transition-state theory on optB88-vdW//r²SCAN+rVV10 run on bare (0001) face of ruthenium, reaction Ru(dmbd)(CO)3 → Ru(dmbd)(CO)2* + CO* (Ru(dmbd)(CO)3 = tricarbonyl(2,3-dimethylbutadiene)ruthenium) at a full inhibitor layer of butylphosphonic acid (bound by BuPO3H2 → PC4H10O3* + ½ H2; 5.7 per nm²), A = 1.57 nm², P = 10 Pa (remark: not checked against measurements; a surface atom is drawn up, over an unknown barrier; from a constrained structure, not a true saddle; includes a rearrangement of the surface; other bonds change too; the final products' energy is unknown; the reference layer relaxed to a lower form; the top may be a constrained point on the way into the layer; with estimated vibrations) finished: log₁₀ of the net reaction rate per surface site (s⁻¹) at 150 °C, side reactions ignored = -62.2, log₁₀ of the net reaction rate per surface site (s⁻¹) at 250 °C, side reactions ignored = -50.9, log₁₀ of the net reaction rate per surface site (s⁻¹) at 350 °C, side reactions ignored = -43.1
optB88-vdW//rev-vdW-DF2 run on loss of one I atom from adsorbed SiI(CH3)3 to the Cu(111) surface, leaving Si(CH3)3* and I* (remark: the same calculation in rev-vdW-DF2 missed its lab check) finished: activation energy from the adsorbed reactant = 0.74 eV, transition-state energy relative to the gas-phase reactant = -0.03 eV
r²SCAN with semicore states run on amorphous multicomponent oxide with In, Ga and Zn cations in a mole ratio of 2:1:3, Ga atom (bonded to 5 O at 1.88 to 2.01 Å), quenched sample no. 1, free of defects (remark: such values missed their lab check; a learned potential made the glass) finished: nuclear quadrupole coupling constant C_Q of ⁷¹Ga = 23.9 MHz
ωB97M-V//ωB97X-D3(BJ) run on gas-phase ion-pair formation e⁻ + Bi(OMe) → Bi⁺ + OCH3⁻ + e⁻ (remark: not checked against measurements; an atom's spin-orbit lowering may be too small) finished: thermodynamic threshold energy at 0 K = 7.92 eV
GGA-PBEsol run on coherent epitaxial Os layer on the clean TiN(111) surface with Ti as the outermost substrate layer (remark: the same calculation in r2SCAN+rVV10 missed its lab check on wetting; the slab's magnetism may be an artefact) finished: per-atom energy of deposited monolayer 1 relative to the unstrained bulk metal (negative if the film wets the substrate) = 0.34 eV, formation energy per atom of monolayer 2 relative to the unstrained bulk metal = 0.91 eV, formation energy per atom of monolayer 3 relative to the unstrained bulk metal = 0.39 eV, difference in surface energy between the 1 ML-covered and clean substrate, film atoms referenced to the bulk metal = 0.70 J/m², monolayer binding energy per adatom, relative to atoms in vacuum, for the first ML (> 0 if bound) = 9.12 eV
scalar-relativistic r²SCAN run on isolated system of one neutral boron atom and one neutral osmium atom, zero of energy at infinitely separated atoms, lowest electronic state obtained (remark: not checked against measurements; lacks spin-orbit coupling, which matters here) finished: interatomic potential at 1.3 Å = 3.222 eV, interatomic potential at 1.4 Å = -0.615 eV, interatomic potential at 1.5 Å = -2.929 eV
r²SCAN with a full core hole run on a-InZnO (In:Zn = 1:3), O atom (neighbours Zn at 1.93 Å (which has 4 O), Zn at 1.98 Å (4 O), Zn at 2.05 Å (4 O), In at 2.22 Å (6 O); 2.14 Å from the defect) at an O vacancy (charge +2; the missing O was bonded to 3 In and 1 Zn; nearest metals Zn at 1.7 Å, In at 2.6 Å, In at 2.7 Å, In at 2.8 Å and Zn at 3.2 Å), broadening = 1 eV, energy calibrated to expt. ZnO peak (remark: not checked against measurements; a learned potential made the glass; includes a lasting rearrangement of the glass) finished: σ_peak (O K-edge absorption, 1st of 2 peaks) = 0.94 Mb, peak absorption cross section at the oxygen K edge (2nd peak out of 2) = 0.56 Mb
ωB97X-D3(BJ) run on transition state of the gas-phase reaction HN(CH3)2 + Si(CH3)(OSiH3)3 → CH4 + Si(OSiH3)3(N(CH3)2), singlet path; second reactant: a molecular model of a methyl; surface modeled: a low-k organosilicate finished: imag. freq. (abs. value) = 1032 cm^-1, hydrogen–silicon interatomic distance for the additional bond joining the reactants = 2.01 angstrom, H-Si Mayer bond order (extra bond between the reactants) = 0.14, overall charge on the first reactant's atoms by Hirshfeld (stockholder) partitioning = 0.28 e
LDA run on a (100) superlattice of rutile TiO2 and SiO2, 3 and 3 cation planes in turn, stress-free, space group P2/m, the ideal rutile cell's axes (remark: the same calculation in r2SCAN+rVV10 missed its lab check; undoped rutile TiO2 comes out much too soft) finished: polar soft-mode frequency ω_SM along a = 329 cm^-1, soft phonon frequency for polarization along b = 222 cm^-1, wavenumber of the soft transverse optical phonon polarised along c = 121 cm^-1, soft-mode fraction of the ionic dielectric tensor component ε_ion,aa = 0.58, Δε_soft/ε_ion along b = 0.22, fraction of the c-axis ionic permittivity due to the soft mode = 0.23
ωB97M-V//ωB97X-D3(BJ) run on gas-phase reaction Hf(CH3O)3Cp + Si(OH)(NH2)3 → Hf(OSi(NH2)3)(CH3O)3 + CpH, second reactant: a molecular model of a silanol on nitride; surface modeled: silicon nitride (remark: not checked against measurements; the new group bends back onto the metal, which a surface may not allow) finished: ΔH_rxn at 298 K = -22.0 kJ mol⁻¹, reaction free energy ΔG at 100 °C and 1 bar = -15.8 kJ mol⁻¹, reaction free energy ΔG at 200 °C and 1 bar = -13.5 kJ mol⁻¹, reaction free energy ΔG at 300 °C and 1 bar = -11.0 kJ mol⁻¹, reaction free energy ΔG at 400 °C and 1 bar = -8.4 kJ mol⁻¹
r²SCAN run on amorphous multicomponent oxide with In, Ga and Zn cations in a mole ratio of 1:3:2, O atom (bonded to 2 Ga and 1 Zn; 3.56 Å from the defect) at an O vacancy holding one H (charge +1; as H on metal; the missing O was bonded to 1 In, 1 Ga and 2 Zn; nearest metals Ga at 1.8 Å, Zn at 1.9 Å, In at 2.4 Å, Zn at 2.6 Å and Ga at 3.6 Å) (remark: not checked against measurements; a learned potential made the glass; without the cell's charged background, about 0.2 eV higher per unit of positive charge; with the core hole its sign may differ) finished: initial-state ΔBE(O 1s) vs. the O mean in the defect-free film = 0.28 eV, initial-state contribution to the O 1s binding energy shift, referenced to the same atom with no defect present = -0.06 eV
r²SCAN run on melt-quenched amorphous InGaZnO4 (quench rate 270 K/ps), H atom (of a hydroxyl; nearest O at 0.965 and 2.63 Å; its O has Zn at 2.03 Å (which has 4 O), Zn at 2.07 Å (4 O), In at 2.33 Å (6 O)) at interstitial H (charge +1; as a hydroxyl; nearest metals Zn at 2.6 Å, Zn at 2.6 Å, Zn at 2.7 Å, In at 2.9 Å and Ga at 3.1 Å) (remark: such values missed their lab check, which had only other elements; a learned potential made the glass) finished: ²H quadrupole coupling constant C_Q = 0.306 MHz, η (EFG) = 0.04
PBE0-D3(BJ) on r²SCAN+rVV10 geometries run on phosphosilicate glass with one P to eight Si (modelled as Si32P4O74), one Ne atom, at one cell's lowest site, centred 3.08 Å from the nearest atom of the undisturbed glass, closest contact Ne to O 3.09 Å (remark: not checked against measurements; the glass is a bond-switching model) finished: incorporation energy relative to the isolated gas species (negative if bound) = -0.09 eV
rev-vdW-DF2 run on reaction tmeda* → CH3N(CH3)CH2CHN(CH3)CH3* + H* on Al/Co-terminated CoAl(110), tmeda: tetramethylethylenediamine (remark: the barrier may be too low, as DFT didn't follow the whole path) finished: C-H separation at the saddle point for the dissociating bond = 1.69 angstrom, TS imaginary mode frequency with a frozen slab (absolute value) = 515 cm^-1, net adsorbate charge at the transition state from Bader analysis = -0.26 e, zero-point energy correction to the forward activation energy = -0.18 eV
r²SCAN on r²SCAN+rVV10 geometries run on SiBCN glass (H atomic fraction 8%, model stoichiometry Si28B24N54C8H10), one HF molecule, migration bottleneck in a single cell, within a ring of 5 Si, 4 B, 1 C and 8 N, nearest atom of the unperturbed glass 1.73 Å from the center, F–H the shortest contact at 1.79 Å (remark: not checked against measurements; the glass is a bond-switching model; for the intact gas, which may also react with the glass) finished: E_TS − E_gas for permeation (TS: highest point of the easiest path through the glass, gas: free-gas reference state) = -0.04 eV, bottleneck energy of the easiest diffusion path through the glass, relative to the most stable site = 0.72 eV
PBEsol ΔSCF on r²SCAN geometries run on zinc blende SiGe, interstitial Ni atom (Ni_i), an ordered alloy, charge 0, atom: Ge with 4 Si at 2.39 to 2.46 Å and 1 Ni at 2.44 Å, 2.4 Å from the defect (remark: such values missed their lab check; one k-point can split like atoms by about 0.3 eV) finished: ΔBE(Ge 2p) vs. defect-free bulk = -0.03 eV
r²SCAN run on hydrogen interstitial defect in amorphous In-Ga-Zn oxide of metal composition In:Ga:Zn = 2:1:1 (remark: a learned potential made the glass; not checked against measurements; the RPA puts such levels lower in energy) finished: site-to-site spread (1σ) in the (+1/-1) defect level with only the hydride included in charge state -1 = 0.16 eV
r²SCAN+rVV10 run on bare (111) face of platinum, MoO2Cl2 adsorbed on a full inhibitor layer of trimethoxy(propyl)silane (bound by Si(nPr)(OMe)3 → SiC6H15O3* + ½ H2; 1.8 per nm²), A = 1.67 nm² per cell finished: shortest Mo–H distance between the molecule and an inhibitor (Mo in the molecule, H in the inhibitor) = 3.06 angstrom, vertical position of the precursor's Mo atom relative to the topmost non-hydrogen atom of the unperturbed layer, positive above = 0.5 angstrom, net Bader charge of the adsorbed molecule = -0.31 e
rev-vdW-DF2 run on (101) surface of α-cristobalite SiO2 with 4.9 NH2 groups per nm², band of the rock of CH3 bonded to C (mixed with the rock of CH3 bonded to N; rock of CH2 bonded to C and N; the highest in wavenumber of 4 such; one mode per cell) at the reacting site after the step N-H* + Hf(NEtMe)4 → N-Hf(NEtMe)3* + HNEtMe, in-plane cell area of 1.6 nm² (remark: such values missed their lab check in r2SCAN+rVV10; one of several forms of this termination; the product may have lower forms) finished: harmonic vibrational wavenumber ν̃ = 1187 cm^-1
transition-state theory on HSE06-D3(BJ)//r²SCAN+rVV10 run on amorphous Si3N4, surface groups: 4.3 NH2/nm² + 4.3 NH/nm², reaction [C5HF6O2]* + HfCp(NMe2)3 → NMe2* + [C5HF6O2]Hf(C5H5)(NMe2)2 (HfCp(NMe2)3 = (cyclopentadienyl)tris(dimethylamido)hafnium) at a full inhibitor layer of hexafluoroacetylacetone (enol) (bound by Hhfac + NH2* → C5HO2F6* + NH3; 1.7 per nm²), A = 1.16 nm², P = 10 Pa (remark: not checked against measurements; a higher saddle may lie on the way; its edge-sharing tetrahedra may be unusually reactive; one patch of a glass that a learned potential made; the slab has a lower form; with estimated vibrations) finished: log10(k/s⁻¹) from the adsorbed state at 250 °C = -21.1
r²SCAN+rVV10 run on amorphous Al2O3 with 7.2×10¹⁴ OH/cm², SiH2Cl2 adsorbed, A = 1.11 nm² per cell (remark: not checked against measurements; includes a surface proton's move; one patch of a glass that a learned potential made; the slab has a lower form) finished: energy of molecular adsorption, with negative values meaning bound = -1.11 eV
scalar-relativistic LDA run on isolated system of one neutral scandium atom and one neutral lead atom, zero of energy at infinitely separated atoms, lowest electronic state obtained (remark: not checked against measurements; lacks spin-orbit coupling, which matters here) finished: interatomic potential at 1 Å = 187.6 eV, interatomic potential at 1.1 Å = 125.1 eV, interatomic potential at 1.2 Å = 84.45 eV, interatomic potential at 1.3 Å = 56.92 eV, interatomic potential at 1.4 Å = 38.26 eV, interatomic potential at 1.5 Å = 25.11 eV
harmonic transition-state theory on rev-vdW-DF2 run on CCCC* dissociation to CCC* + C* on MnP-type RhSi(011) (Si termination, b < a < c setting) (remark: this method missed its lab check on barriers) finished: log₁₀ of the forward rate constant k_f (s⁻¹) at 200 °C = -9.4, log₁₀ of the forward rate constant k_f (s⁻¹) at 300 °C = -5.6, log₁₀ of the forward rate constant k_f (s⁻¹) at 400 °C = -2.9, log10 k_b (s⁻¹ per site, unit coverages) at 300 °C = 5.3
HSE run on Li2PdAl (space group F-43m) (remark: not checked against measurements) finished: A_FS (sum of spin-up and spin-down) = 37.4 Å⁻², average Fermi velocity = 10.9 ×10⁵ m/s, density of states at the Fermi level = 0.312 states/(eV atom)
ωB97M-V/SMD//B3LYP-D4 with no outer waters run on [Pd(OH)3(H2O)3]⁺(aq), singlet octahedral complex finished: IAO charge on Pd = 1.65 e, mean partial charge per coordinated hydroxide in the intrinsic atomic orbital basis = -0.40 e, average IAO charge per water ligand = 0.18 e, partial charge on the most positive H atom from intrinsic atomic orbital analysis = 0.448 e
B2GP-PLYP-D3(BJ)//ωB97X-D3(BJ) run on gas-phase dissociation Cu(acac)(OH2) → Cu(OH2) + acac, acac: acetylacetonato (remark: not checked against measurements) finished: bond dissociation energy (BDE) at 0 K = 4.05 eV
LAK on r²SCAN geometries run on a-InGaO (In:Ga = 1:1), Ga atom (bonded to 5 O at 1.85 to 2.09 Å), quenched sample no. 3, free of defects (remark: such values missed their lab check; a learned potential made the glass) finished: nuclear quadrupole coupling constant C_Q of ⁷¹Ga = -19.9 MHz
r²SCAN run on 4H-SiC (P63mc) with Ga on 2.78% of the C sites (1.3×10²¹ cm⁻³), periodic array of neutral dopants, site beside 4 Si (hexagonal), at the undoped r2SCAN lattice, site symmetry 3m, no spin-orbit coupling (remark: not checked against measurements; another form is close in energy, and other methods may prefer it) finished: net magnetic moment per dopant = 0.86 μB, Ga magnetic moment = 0.20 μB, spin moment on the atoms adjacent to Ga = 0.15 μB
transition-state theory on HSE06-D3(BJ)//r²SCAN+rVV10 with a CCSD(T) cluster correction run on (111) surface of silicon with every outermost atom terminated by a single bromine atom, etch step (*Si)3SiBr + H2O(g) → (*Si)2SiBr(OH) + *SiH (H2O breaking the Si-Si back bond), simulation cell of 1.15 nm² (remark: r2SCAN+rVV10 missed its lab check on barriers; a higher saddle may lie on the way) finished: log10 of the elementary-step rate per free surface site in s⁻¹ from the gas at p = 1 Torr and T = 25 °C = -46.5, log10 of the elementary-step rate per free surface site in s⁻¹ from the gas at p = 1 Torr and T = 250 °C = -25.8, log10 of the elementary-step rate per free surface site in s⁻¹ from the gas at p = 1 Torr and T = 600 °C = -14.6
r²SCAN run on 3R-Nb2CS2, r2SCAN lattice parameters and atomic positions (remark: without dispersion, so weakly bound layers or chains may lie too far apart) finished: average Fermi velocity = 5.92 ×10⁵ m/s
r²SCAN-D4//ωB97X-D3(BJ) run on SiHCl3 + SiH2 → SiH3SiCl3 (insertion, gas phase) finished: ΔH_rxn at 298 K = -252.7 kJ mol⁻¹
r²SCAN+rVV10 run on hydroxylated hexagonal La2O3(0001) with a surface OH concentration of 10.0 × 10¹⁴ cm⁻², reaction O-H* + ZrCp(NMe2)3 → O-Zr(C5H5)(NMe2)2* + HNMe2 (first ligand exchange), A = 1.20 nm² per surface cell (remark: this method missed its lab check on barriers) finished: E_a (relative to the adsorbed state) = 0.27 eV, transition state energy with respect to the isolated reactants = -1.17 eV, activation energy of the reverse reaction starting from the adsorbed products = 0.72 eV, effective energy barrier including the desorption step (largest climb from any state to any later state) = 0.54 eV